Calculated properties

compound, case, method, remark, net growth per cycle (GPC) of Co at 100 °C [atoms/nm²], net growth per cycle (GPC) of Si at 100 °C [atoms/nm²]
"CoSi₂ growth by thermal ALD from cobalt acetylacetonate, Co(acac)3, followed by SiH₄ and finally H₂ on a CoSi₂(110) surface terminated by both Co and Si", "doses: 10 Pa for 2 s then 100 Pa for 10 s then 100 Pa for 10 s, with 5 s purges, acac: acetylacetonate", a mean-field microkinetic model on rev-vdW-DF2 (worse than guessing on published processes), "this model missed its lab check; the model has no sink for the precursor's carbon, so any that stays limits growth; saturation is unsure, as dense layers rebuild the surface; no growth of CoSi2, with solid SiO2 favoured; that may be false, as this functional puts deposition too far uphill; not yet steady", 0.00, 0.00